First-principles data

Compound & Space group & System & Method & Remark & Result \\
\hline
Ce-doped tetragonal HfO$_{2}$ (P42/nmc) with 12.5% of the cation sites substituted & - & zero external stress, random alloy modelled by one Hf$_{28}$Ce$_{4}$O$_{64}$ SQS & r2SCAN & the same calculation in r2SCAN+rVV10 missed its lab check; the tetragonal cell is distorted, and is tetragonal only on average & ⟨ε^S⟩, static relative permittivity 27.4; lowest principal static dielectric constant at constant strain 24.5; intermediate principal low-frequency dielectric constant at constant strain, ionic plus electronic 28.2; largest principal static relative permittivity ε^S 29.5 \\
amorphous In-Ga-Zn oxide (In:Ga:Zn = 10:1:1) & - & O atom (bonded to 4 In at 2.08 to 2.29 Å), defect-free, quenched sample 4 & HSE06 on r²SCAN geometries & such values missed their lab check; a learned potential made the glass & ¹⁷O QCC (C_Q) 2.91 MHz \\
pristine (110) facet of Mo & - & ordered monolayer of the thiol C10H5F17S (R-SH → RS* + ½ H2, R = 1H,1H,2H,2H-perfluorodecyl), Γ = 2.86 molecules nm⁻², 1/cell & r²SCAN+rVV10 on rev-vdW-DF2 geometries & not checked against measurements & reaction energy per molecule relative to the uncoated surface and gas-phase molecules (negative = favorable) -3.50 eV; work function Φ of the uncoated substrate 4.76 eV \\
MoOI$_{4}$* on the Si-terminated hexagonal MoSi$_{2}$(10-11) surface & - & - & rev-vdW-DF2 & - & shortest Mo-Si distance (adsorbate Mo, surface Si) 2.52 Å; nearest-neighbour distance from adsorbate Mo to surface Mo 3.16 Å; shortest I-Si distance (adsorbate I, surface Si) 2.68 Å; shortest I-Mo distance (adsorbate I, surface Mo) 2.91 Å; shortest O-Si distance (adsorbate O, surface Si) 1.74 Å; longest Mo–I bond in the adsorbed species 2.95 Å \\
Cl-covered NbSi$_{2}$(10-12) surface with Si termination (atomic Cl adlayer) & - & simulation cell of 1.53 nm² in the surface plane & r²SCAN+rVV10//rev-vdW-DF2 & not checked against measurements & E$_{form}$ per adsorbate (mean, 0.7 nm⁻², Cl$_{2}$(g) reference) -2.51 eV; E$_{form}$ per adsorbate (mean, 2.6 nm⁻², Cl$_{2}$(g) reference) -2.52 eV; E$_{form}$ per adsorbate (mean, 3.9 nm⁻², Cl$_{2}$(g) reference) -2.48 eV; E$_{form}$ per adsorbate (mean, 5.2 nm⁻², Cl$_{2}$(g) reference) -2.42 eV \\
an interstitial N2 molecule in amorphous In-Ga-Zn oxide (In:Ga:Zn = 2:3:1) & - & at a site beside a void where it rests at charge 0 as an N2 molecule, with N bonded to no metal, and N bonded to no metal, Fermi level at the conduction band minimum, against N2 gas & HISS & a learned potential made the glass; not checked against measurements; without dispersion; one site in one model & defect formation energy, q = 0 1.37 eV \\
orthorhombic CaGa & Cmcm & geometry optimized at the r²SCAN level, axis convention a < c < b & r2SCAN & the lattice has imaginary phonons at 295 K in one or more functionals & Sharvin conductance per unit area through the (111) plane 0.478 ×10¹⁵ S/m² \\
CH$_{3}$Br adsorbate on the silicon-terminated (111) face of TiSi$_{2}$ in the C54 structure & - & - & optB88-vdW//rev-vdW-DF2 & the same calculation in rev-vdW-DF2 missed its lab check & binding energy to the surface (negative if bound) -0.43 eV; formation energy referenced to gas-phase CH$_{4}$, HBr and H$_{2}$ 0.30 eV \\
3R-MoS2 & R3m & interstitial Cl, in the growth that favours it most, with chemical potentials relative to the elements of -1.2 eV for Cl & r²SCAN+rVV10 with HSE06 band edges & a lower state may be missing; not converged with the cell's size; not checked against measurements & E$_{f}$(q = +1, E$_{F}$ = E$_{VBM}$) 3.41 eV; E$_{f}$(q = 0, E$_{F}$ = E$_{VBM}$) 4.30 eV; E$_{f}$(q = -1, E$_{F}$ = E$_{VBM}$) 4.88 eV; formation energy with the Fermi level at midgap 4.13 eV \\
glassy InGaZnO$_{4}$ & - & Zn atom (neighbours O at 1.93, 2.02, 2.02 and 2.03 Å; nearest metal In at 2.94 Å; 2.39 Å from the defect) at an O vacancy (charge +2; the missing O was bonded to 2 Ga and 1 Zn; nearest metals Ga at 2.3 Å, Zn at 2.4 Å, Ga at 2.4 Å, Ga at 3.1 Å and In at 3.5 Å) & HSE06 ΔSCF on r²SCAN geometries & not checked against measurements; a learned potential made the glass; without the cell's charged background, about 0.2 eV higher per unit of positive charge & ΔBE(Zn 2p) relative to the Zn mean in the defect-free film 0.49 eV \\
amorphous In-Ga-Zn oxide (In:Ga:Zn = 1:3:2) & - & O atom (bonded to 1 In and 3 Ga at 1.94 to 2.23 Å), defect-free, quenched sample 3 & LAK on r²SCAN geometries & such values missed their lab check; a learned potential made the glass; the sign means little, as η is near 1 & ¹⁷O QCC (C_Q) -1.79 MHz \\
InP & - & chromium-for-indium substitution (Cr$_{In}$) & r²SCAN+rVV10 & - & number of unpaired electrons (q = +1) 2; number of unpaired electrons (q = 0) 3; number of unpaired electrons (q = -1) 4; Cr site-projected magnetic moment inside the PAW augmentation sphere, defect charge +1 2.35 Bohr magnetons; Cr site-projected magnetic moment inside the PAW augmentation sphere, defect charge 0 2.79 Bohr magnetons; Cr site-projected magnetic moment inside the PAW augmentation sphere, defect charge -1 3.16 Bohr magnetons \\
gas-phase dissociative ionization e⁻ + AlH(NMe2) → AlH⁺ + NMe2 + 2 e⁻ & - & - & PBE0-D3(BJ)//ωB97X-D3(BJ) & not checked against measurements & E$_{th}$ (thermochemical, 0 K) 10.64 eV \\
gas-phase reaction SiF3(OEt) → SiF3(OH) + C2H4 & - & - & ωB97M(2)//PBE0-D3(BJ) & not checked against measurements & ΔH^‡(298 K), single step 246.1 kJ mol⁻¹ \\
polar orthorhombic (Pca21) ZrO$_{2}$ with Gd on 3.12% of the cation sites and Ta on 3.12% of the cation sites & - & zero external stress, single Zr$_{30}$GdTaO$_{64}$ SQS cell, concerted ferroelectric switching by O migration across the cation layers via Pbcm & r2SCAN & not checked against measurements & ferroelectric switching energy barrier 141.6 meV per formula unit; energy of the switched state relative to the initial state, with the dopant sites unchanged 0.2 meV per formula unit; P$_{s}$ along c (ΔP/2) 68.1 μC/cm2 \\
alpha-quartz SiO$_{2}$ & P3$_{2}$21 & beryllium-for-silicon substitution (Be$_{Si}$), total spin moment of 1 μB in the -1 charge state and 0 μB in the -2 charge state & HSE06 & such energies were too low in their lab check & vertical emission energy for radiative electron capture at charge state -1 2.76 eV; vertical excitation energy from the defect level to the CBM, initial charge state -2 5.32 eV; E$_{em}$^vert (h⁺ capture, initial q = -2) 2.50 eV; vertical valence-band-to-defect transition energy, initial charge -1 5.06 eV \\
In-Ga-O in the amorphous phase (In:Ga at. ratio 2:1) & - & In atom (bonded to 6 O at 2.12 to 2.28 Å) (the higher in coupling of 2 such), sample 1, generated by quenching, no defect introduced & r2SCAN & such values missed their lab check, which had only other elements; a learned potential made the glass & ¹¹⁵In NMR quadrupolar coupling parameter C_Q 138 MHz; η (EFG) 0.76 \\
isolated neutral Ca–Sc diatomic system & - & zero of energy at infinitely separated atoms, lowest electronic state obtained & scalar-relativistic CCSD(T) & not checked against measurements & interaction energy at a separation of 2.6 Å 0.902 eV; interaction energy at a separation of 2.8 Å 0.716 eV \\
tetragonal Al$_{3}$Ta & I4/mmm & (1 1 0)-oriented surface, outer planes as cut: AlTa/Al2/AlTa/Al2 at depths of 0.0/1.4/2.7/4.1 Å, axes: 3.8 × 3.8 × 8.6 Å & optB88-vdW//rev-vdW-DF2 & not checked against measurements & specific surface energy (at mid-range chemical potentials) 2.62 J/m2 \\
the gas-phase reaction RuF4 → RuF3 + F & - & - & CCSD(T)//PBE0-D3(BJ) & not checked against measurements & ΔH$_{rxn}$ at 298 K 338.4 kJ mol⁻¹ \\
gaseous Zn(OEt)2 & - & name: diethoxozinc & ωB97M-V//ωB97X-D3(BJ) & not checked against measurements & IE_v 9.57 eV; first adiabatic ionization energy 9.13 eV; EA_ad 0.41 eV; vertical detachment energy of the anion 1.75 eV \\
the reaction CHCHC(CHC)CHC* → CCHC(CHC)CHC* + H* on Ni(111) & - & - & harmonic transition-state theory on rev-vdW-DF2 & this method missed its lab check on barriers & log10 of the rate constant of the forward reaction in s⁻¹ at 200 °C 7.9; log10 of the rate constant of the forward reaction in s⁻¹ at 300 °C 8.8; log10 of the rate constant of the forward reaction in s⁻¹ at 400 °C 9.5; common logarithm of the rate constant of the back reaction in s⁻¹ per site, at 300 °C and unit coverages 8.1 \\
perovskite SrTiO3 with 1 Al for Ti and 1 Nb for Ti in 8 formula units & - & lowest arrangement found, stress-free, space group Pm, pseudocubic axes a ≤ b ≤ c, single domain at 0 K and fixed strain & PBEsol & the same calculation in r2SCAN+rVV10 missed its lab check; the cell is polar, so this may be a frozen ferroelectric's response; omits the quantum motion that keeps real SrTiO3 non-polar & secant permittivity along c between ±1 MV/cm 158; induced dipole moment per unit volume along c in a 1 MV/cm field 13.88 μC/cm2; energy-storage density W at E = 1 MV/cm (E ∥ c) 4.70 J/cm³ \\
amorphous Al$_{2}$O$_{3}$/bixbyite In$_{2}$O$_{3}$(001) heterostructure containing a near-interface N_O center with extra H & - & in bixbyite In$_{2}$O$_{3}$, 0.1 Å from interface 1 & HSE06 & one site in one model; includes a wider rearrangement of the stack; the passivant doesn't stay bonded at the defect; not checked against measurements & binding energy with respect to atomic H (positive = exothermic binding), q = +3 → +3 3.69 eV; binding energy with respect to atomic H (positive = exothermic binding), q = +2 → +2 3.73 eV; binding energy with respect to atomic H (positive = exothermic binding), q = +1 → +1 4.22 eV; binding energy relative to an isolated H atom (positive when bound) with the Fermi level at the valence band maximum of bixbyite In$_{2}$O$_{3}$ 4.85 eV \\